Computed values

When the reaction CH3CH2OH* → CH2CH2OH* + H* on Mo(110) precovered with 10.7 CO per nm² (1.12 nm² cell) is calculated with RPBE//rev-vdW-DF2 (remark: the barrier may be too high, as the path starts above the reactants' lowest state; the reactant is unbound in this method, so this means little), the transition-state energy relative to the adsorbed reactant is 1.86 eV.
When Re diffusion in bulk fcc Rh is calculated with r²SCAN (remark: this method missed its lab check), the ΔE<sub>sub</sub> of Re relative to the most stable Re state there is 0.00 eV.
We ran unimolecular rate theory on PBE0-D3(BJ) on gaseous Zn(iPr-amd)(C2H5) (10 Pa in 100 Pa of N2, iPr-amd: N,N'-diisopropylacetamidinate) (remark: the same calculation in ωB97M-V missed its lab check on main-group rates; faster routes may be missing) and found that its decadic logarithm of the overall unimolecular decomposition rate by single-step reactions, in s⁻¹, at 400 °C is -1.4.
When an In atom (bonded to 4 O; 3.61 Å from the defect) at an O vacancy holding one H (charge +1; as H on metal; the missing O was bonded to 3 In and 1 Zn; nearest metals In at 2.1 Å, In at 2.2 Å, In at 2.5 Å, Zn at 2.7 Å and In at 3.6 Å) in amorphous In-Zn-O with In:Zn = 2:1 is calculated with HSE06 on r2SCAN geometries (remark: such values missed their lab check, which had only other elements; a learned potential made the glass; includes a lasting rearrangement of the glass; the sign means little, as η is near 1), the ¹¹⁵In C_Q is -268 MHz.